DFT results

Ge1 O8 Si2 Sn1 (Imm2, orthorhombic) was studied in SevenNet-0 (machine-learned potential) (remark: doubtful: the cell and its end members may not have kept one structure), where its ΔH_mix relative to GeSiO₄ (I41md) and SnSiO₄ (I41md) equals 19.68 meV atom⁻¹.